Calculated properties

Co2AgCu2 in R-3m, #166 | MACE-MPA-0 (machine-learned potential) | cell volume per atom: 12.9 Å^3/atom
Ti2CrCN2 in P-3m1, #164, biaxially strained by -0.75% in the (11-20) plane | DFT (PBEsol) | magnetic moment per atom: 0.36 μB/atom